With HSE06 ΔSCF on r²SCAN+rVV10 geometries, we obtain for a C atom (in a molecule with no bond to the surface; bonded to 3 H and C; one of 3 alike) of intact adsorbed dicobalt hexacarbonyl tert-butylacetylene on non-crystalline SiO<sub>2</sub> carrying 4.1 Si-CH<sub>3</sub> terminations per nm² of surface (adsorbed at an areal density of 0.69/nm²) (remark: its lab check passed, but had no case like this; one small patch, and a learned potential made the glass) a C 1s core-electron binding energy (CEBE) from the adsorbate-free substrate's vacuum level on a scale anchored to one measured line of 289.38 eV.